Crystal & Symmetry & Case & Functional & Result \\
\hline
V2Mn3CoSi2 & R3m & - & GGA-PBEsol & min. optical phonon freq. at Γ (imag. as negative) 191.0 cm⁻¹ \\
BaCaTi$_2$O$_6$ & Pmm2 & +2.4% biaxial strain in the (100) plane, other dimensions held & PBE0+SOC & calculated band-gap energy 4.78 eV \\